crystal, symmetry, functional, result
Ba3 Bi6 Ge1 Se13, "P2₁/m, No. 11", r²SCAN+rVV10, centre of gravity of the occupied Ge 4s states with respect to the top of the valence band -6.40 eV; Ge 4p orbital occupancy per atom 1.8; Se 4p orbital occupancy per atom 4.8; centre of gravity of the occupied Se 4p states with respect to the top of the valence band -2.11 eV
RbTlCoBr4, P21/m, r²SCAN+U+rVV10, centre of gravity of the occupied Co 3d states with respect to the top of the valence band -3.06 eV; Br 4p orbital occupancy per atom 5.5; centre of gravity of the occupied Br 4p states with respect to the top of the valence band -1.41 eV
RbPuCl6, P-31c, r²SCAN+U, centre of gravity of the occupied Cl 3p states with respect to the top of the valence band -1.12 eV
chalcopyrite ZnSiAs2, I-42d, DFT-r2SCAN, centre of gravity of the occupied As 4p states with respect to the top of the valence band -3.13 eV
Ce1 Li3 Te3, "R3̄, No. 148", r²SCAN+rVV10, centre of gravity of the occupied Te 5p states with respect to the top of the valence band -2.14 eV
Hf1 Pr3 S8 Tl3, "R3̄m, No. 166", r²SCAN+rVV10, centre of gravity of the occupied S 3p states with respect to the top of the valence band -2.45 eV
As1 Br6 Cs2 Tl1, "Fm3̄m, No. 225", r²SCAN+rVV10, centre of gravity of the occupied As 4s states with respect to the top of the valence band -10.82 eV; As 4p orbital occupancy per atom 2.4; Br 4p orbital occupancy per atom 5.4; centre of gravity of the occupied Br 4p states with respect to the top of the valence band -3.08 eV
Cl1 I1 Tl1, "I4/mmm, No. 139", r²SCAN+rVV10, centre of gravity of the occupied Cl 3p states with respect to the top of the valence band -2.14 eV